{"formula": "orthorhombic Tl4SeS3", "sg": "Fmm2", "xc": "LAK", "remark": "doubtful: it includes the strain energy of another functional's geometry", "ΔH_mix relative to TlSe (I4/mcm) and TlS (I4/mcm) [meV atom⁻¹]": 3.597}